Simulation summary

According to PBEsol on rescaled r2SCAN geometries, zirconium trialuminide (No. 139) (Al3Zr-type structure) (remark: not checked against measurements) has a bulk Sharvin conductance per unit area in the [100] direction at 300 K of 0.442 ×10¹⁵ S/m².